| Compound | Symmetry | Case | Functional | Result |
|---|---|---|---|---|
| zinc-blende CdTe | - | Sb$_{\mathrm{Te}}$ defect | r2SCAN+rVV10 | Bader charge on Sb for defect charge state q = -1 -0.49 e |
| ZnMgSe$_2$ | P-4m2, tetragonal | Sb$_{\mathrm{Se}}$ defect, atomically ordered alloy | r2SCAN+rVV10 | Bader charge on Sb for defect charge state q = +3 0.33 e; Bader charge on Sb for defect charge state q = +2 -0.09 e; Bader charge on Sb for defect charge state q = 0 -0.90 e; Bader charge on Sb for defect charge state q = -1 -1.30 e |